| Compound | Space group | Case | Method | Remark | Result |
|---|---|---|---|---|---|
| antipolar orthorhombic (Pbca) ZrO₂ doped with 6.25 cat.% Gd, charge-compensated by oxygen vacancies on 1.56% of the O sites | - | epitaxially strained to the (001) plane of the polar phase at -2% biaxial strain, in its own lowest-energy orientation, single Zr₃₀Gd₂O₆₃ SQS | r2SCAN+rVV10 | not checked against measurements | shortest edge length of the pseudo-cubic unit cell 4.986 angstrom; intermediate pseudocubic lattice parameter 5.171 angstrom; max(a_pc, b_pc, c_pc) 5.287 angstrom |
| a-SiO₂ terminated by OH at an areal density of 4.1 nm⁻² | - | band of the N-C stretch of CH3 bonded to N (mixed with the skeletal bend at Hf bonded to three N and O; N-C stretch of CH2 bonded to C and N; the higher in wavenumber of 2 such; 2 modes per cell) at the reacting site before the step O-H* + O-Hf(NEtMe)3* → (O)2Hf(NEtMe)2* + HNEtMe (earlier: Hf(NEtMe)4 binds at O-H and loses NEtMe as HNEtMe), supercell cross-section 1.5 nm² | r2SCAN+rVV10 | not checked against measurements; one small patch, and a learned potential made the glass | IR band intensity per simulation cell (electric field along the surface normal) 0.8 km/mol |
| LiMgAuSn | F4̄3m, cubic | r2SCAN lattice parameters and atomic positions | DFT (PBEsol) | the lattice has imaginary phonons at 295 K in one or more functionals | average carrier speed at the Fermi level 9.54 ×10⁵ m/s |
| amorphous InGaZnO4 | - | Zn atom (neighbours O at 1.86, 1.90 and 2.05 Å; nearest metal In at 2.95 Å; 1.92 Å from the defect) at an O vacancy (charge +1; the missing O was bonded to 1 In and 3 Zn; nearest metals Zn at 1.9 Å, Zn at 2.1 Å, In at 2.1 Å, Zn at 2.5 Å and Ga at 3.3 Å) | DFT (r2SCAN) | not checked against measurements; a learned potential made the glass; it may ionize in a larger cell; the isotropic part lacks core polarization; this form is never the stable one in HSE06 | isotropic ⁶⁷Zn hyperfine coupling constant 158 MHz; ⁶⁷Zn hyperfine coupling A_xx (smallest-magnitude principal value) 150 MHz; intermediate-magnitude principal value of the ⁶⁷Zn hyperfine tensor 153 MHz; ⁶⁷Zn HFC tensor principal value of greatest magnitude 170 MHz |
| gas-phase protolysis WH2Cp2 + HI → WH2CpI + CpH | - | - | transition-state theory with Eckart tunneling on PW6B95-D3(BJ)//ωB97X-D3(BJ) | the same calculation in ωB97M-V missed its lab check on rates | log10 of the bimolecular rate constant in cm³/(molecule·s) at 100 °C (high-pressure limit) -25.6; log10 of the bimolecular rate constant in cm³/(molecule·s) at 200 °C (high-pressure limit) -22.5; log10 of the bimolecular rate constant in cm³/(molecule·s) at 300 °C (high-pressure limit) -20.9; log10 of the bimolecular rate constant in cm³/(molecule·s) at 400 °C (high-pressure limit) -19.7 |
| wurtzite GaN with B on 16.7% of the cation sites | - | (0001) film at -2% biaxial strain, one quasi-random Ga40B8N48 cell, lowest unconstrained path found for polarization reversal in 48 formula units | r2SCAN+rVV10 | not checked against measurements | ferroelectric switching barrier 117.6 meV per formula unit |
| CHCHCCCH(ads) on CoSi(100) with Co/Si termination | - | - | r2SCAN+rVV10//rev-vdW-DF2 | the same calculation in rev-vdW-DF2 missed its lab check; the slab's lower magnetic state isn't used | formation energy with CH₄(g) and H₂(g) as reference states 6.79 eV |
| Al(CH3)ClF adsorbed on Al-terminated Al3Ta(110) | - | - | RPBE//rev-vdW-DF2 | the same calculation in rev-vdW-DF2 missed its lab check on binding energies | free energy of adsorption with harmonic vibrational contributions at 200 °C and 10 Pa 0.05 eV; free energy of adsorption with harmonic vibrational contributions at 300 °C and 10 Pa 0.32 eV; free energy of adsorption with harmonic vibrational contributions at 400 °C and 10 Pa 0.59 eV |
| two-atom system of uncharged Ar and Mo in free space | - | lowest electronic state found, relative to the separated-atom limit | scalar-relativistic LDA | not checked against measurements | interatomic potential at 3.25 Å -0.058 eV; interatomic potential at 3.5 Å -0.060 eV |
| freestanding Hf₀.₅Zr₀.₅O₂ membrane with (110) faces and 8 cation layers, derived from the monoclinic P21/c polymorph | - | Hf and Zr planes interleaved one by one, +3% applied biaxial strain, both faces bare | r2SCAN+rVV10 | not checked against measurements | effective coordination number (ECN) in cation layer 1 from the surface, top and bottom averaged 5.2; effective coordination number (ECN) in cation layer 2 from the surface, top and bottom averaged 6.2; effective coordination number (ECN) in cation layer 3 from the surface, top and bottom averaged 6.45; effective coordination number (ECN) in cation layer 4 from the surface, top and bottom averaged 6.6 |
| SiH₂F on the Si-terminated (111) surface of NiSi₂ | - | - | r2SCAN+rVV10//rev-vdW-DF2 | the same calculation in rev-vdW-DF2 missed its lab check | energy of formation from HF(g), SiH₄(g) and H₂(g) -1.89 eV |
| surface reaction MoO(CH₂CHCHCH₂)_ads → MoO_ads + CH₂CHCHCH₂_ads over Mo(110) | - | - | rev-vdW-DF2 | - | Mo-C bond length in the transition state (breaking bond) 3.02 angstrom; rigid-slab imaginary frequency at the first-order saddle point, given as a positive number 141 cm^-1; Bader charge on the adsorbate in the transition state (net) -1.80 e; ZPE(TS) − ZPE(reactant state) -0.02 eV |
| atomic N adsorbed on TiN(111), with a full layer of O in the places of the next N | - | surface coverage 1.08 /nm² | vdW-DF2 | not checked against measurements; an idealized termination; a bond of the surface opens | binding energy to the surface (negative if bound) -2.99 eV; energy of adsorption from half an isolated N₂ molecule 2.12 eV |
| reaction CN* → C* + N* on Si-terminated tetragonal MoSi2(112) | - | - | r2SCAN+rVV10//rev-vdW-DF2 | the same calculation in rev-vdW-DF2 missed its lab check; the surface itself rearranges; a much lower path may exist | activation barrier relative to the adsorbed reactant 2.08 eV |
| gaseous Ti(SH)⁻ | - | anion of: (sulfanyl)titanium | ωB97M-V//ωB97X-D3(BJ) | - | ground-state spin multiplicity (2S + 1) 3 |
| beta-silicon nitride | - | complex of a C dopant on a Si site and a Ge dopant on a Si site, charge -1, C1 symmetry, local vibrational mode: the only one found about its light atoms, mostly of atoms other than the defect's C, in a phonon gap | DFT (r2SCAN) | its lab check passed, but had no case like this; the defect has a further local mode, which wasn't calculated | change in harmonic wavenumber when the defect's carbon-12 atom is replaced by carbon-13 -0.8 cm^-1; Δω_harm (¹⁴N → ¹⁵N at an N site 1.43 Å from the defect C) -7.5 cm^-1 |
| baddeleyite-type hafnium oxide | - | Ir dopant on a Hf site, overall spin moment 0 μB when the defect charge is -5, 1 μB when it is -6, metastable arrangement when it is -5 | DFT (r2SCAN) | the same atoms are lower as another defect; an unsure charge correction; one charge would lose its carrier to a band; the host also self-traps holes; from an extrapolated curve; such barriers missed their lab check, and real ones can be far lower | Marcus barrier for valence-band hole capture by the -6 charge state 2.21 eV |
| HfF4(100) with one added HfF4 unit | - | reaction Hf* + F* + HBr(g) → HfBr* + HF(g) at the added Hf atom (originally bonded to 6 F), 1.52 nm² cell | RPBE//r2SCAN+rVV10 | not checked against measurements | reaction energy of the ligand's uptake 0.37 eV |
| MoBr(CO) + Br⁺ + 2e⁻ channel in the electron ionization of gas-phase MoBr₂(CO) | - | - | ωB97M-V//ωB97X-D3(BJ) | not checked against measurements | thermochemical threshold E_th(0 K) 14.66 eV |
| one adsorbed cobalt atom at a step with a triangular microfacet (B type) on the (111) surface of rhodium | - | - | DFT (PBEsol) | the same calculation in r2SCAN+rVV10 missed its lab check on metal adatoms | adatom binding energy at the foot of the step, relative to the free atom (negative if bound) -5.186 eV |
| ligand-exchange pathway from HfF₄ + AlI₃ to HfF₃I + AlFI₂ in the gas phase | - | - | ωB97M-V//ωB97X-D3(BJ) | not checked against measurements | heat of reaction ΔH at 298 K 4.6 kJ mol⁻¹; reaction Gibbs free energy (T = 100 °C, p = 1 bar) -4.1 kJ mol⁻¹; reaction Gibbs free energy (T = 200 °C, p = 1 bar) -6.6 kJ mol⁻¹; reaction Gibbs free energy (T = 300 °C, p = 1 bar) -9.0 kJ mol⁻¹; reaction Gibbs free energy (T = 400 °C, p = 1 bar) -11.4 kJ mol⁻¹ |
| N out-diffusion at the stepped Ir(211) surface | - | 1.4 N/nm², subsurface (≤ 2.15 Å deep) → surface, most stable site of each | rev-vdW-DF2 + harmonic transition-state theory | - | log10 k (k in s⁻¹) at 200 °C 11.7; log10 k (k in s⁻¹) at 300 °C 12.0; log10 k (k in s⁻¹) at 400 °C 12.1 |
| second intermediate state on the reaction path for In–P bond rupture by HBr in water-solvated InCl₂(H₂O)-PH₂ (cluster model for InP) | - | 3 further explicit waters, etchant at 1 mol/L, its parts already together, a path on which the metal first binds the new group; at this point: with the bond whole and a new group other than water on the metal | ωB97M-V/SMD//B3LYP-D4 | - | Wiberg index of the scissile In–P bond to the leaving group 0.46; q_IAO(central In) 1.06 e; leaving P atom charge (IAO) 0.21 e; Wiberg bond order (WBO) of the new indium–bromine bond 0.66 |
| B1 zirconium carbide | - | r2SCAN lattice parameters and atomic positions | r2SCAN + spin-orbit coupling | - | average carrier speed at the Fermi level 6.93 ×10⁵ m/s |
| B1 zirconium nitride | - | r2SCAN lattice parameters and atomic positions | r2SCAN + spin-orbit coupling + Boltzmann transport with a constant mean free path | the same calculation in r2SCAN missed its lab check | effective carrier density derived from the magnitude of the averaged Hall coefficient at 295 K 5.11 ×10²² cm⁻³; Hall mobility at 295 K normalized to a 1 nm mean free path 1.81 cm²/(V s) |
| gaseous ZrF2Cl | - | name: chlorodifluorozirconium | ωB97M-V without VV10//ωB97X-D3(BJ) | not checked against measurements | average static electronic dipole polarizability 8.51 Å^3 |
| single Nb adatom on a pseudomorphic Nb overlayer one atomic layer thick on Ta(110) | - | - | DFT (PBEsol) | not checked against measurements; functionals disagree on its spin; the added element's arrangement is assumed | lowest hopping diffusion barrier 0.292 eV |
| splitting of surface-bound SiHN(C(CH₃)(NCH₃))(CH₃) into surface-bound SiN(C(CH₃)(NCH₃))(CH₃) and one hydrogen adatom on the (101̄1) face of ruthenium | - | - | rev-vdW-DF2 | this method missed its lab check; no saddle, as the path falls straight to the products | energy of the highest point on the proposed path relative to the adsorbed reactant 0.39 eV |
| a single Ir adatom on Co(0001) under 3% of biaxial compression | - | - | r2SCAN+rVV10 | not checked against measurements | lowest hopping diffusion barrier 0.008 eV |
| surface reaction (CH₃)₂NNH₂_ads → CH₃N(CH₂)NH₂_ads + H_ads on single-crystal Cu(111) | - | - | harmonic transition-state theory on rev-vdW-DF2 | this method missed its lab check on barriers | log10 of the rate constant of the forward reaction in s⁻¹ at 200 °C 2.6; log10 of the rate constant of the forward reaction in s⁻¹ at 300 °C 4.5; log10 of the rate constant of the forward reaction in s⁻¹ at 400 °C 5.8; log10 of the reverse rate constant in s⁻¹ at 300 °C, per site at unit coverages 9.1; log10 of the reactive sticking probability at 300 °C -5.6 |
| CuAu-ordered GaAlAs₂ | - | interstitial Zn, atomically ordered alloy, growth limit most favourable to defect formation, zinc chemical potential of 0 eV measured from the element | r2SCAN with HSE06 band edges | a lower state may be missing; not checked against measurements | E_f(q = +2, E_F = E_VBM) 0.48 eV; E_f(q = +1, E_F = E_VBM) 1.49 eV; E_f(q = 0, E_F = E_VBM) 2.69 eV; formation energy (E_F = E_g/2) 2.33 eV |
| CH₄* ⟶ CH₃* + H* at the Ni-terminated (100) facet of δ-phase Ni₂Si (lattice constants b < a < c) | - | - | r2SCAN+rVV10//rev-vdW-DF2 | the same calculation in rev-vdW-DF2 missed its lab check | activation barrier relative to the adsorbed reactant 0.87 eV; apparent activation energy relative to the gas-phase reactant 0.50 eV |